1. RbCrSe2 (R3m), (11-20) surface, 7.6 Å film: hybrid DFT (HSE06) net magnetization 0.75 Bohr magnetons per atom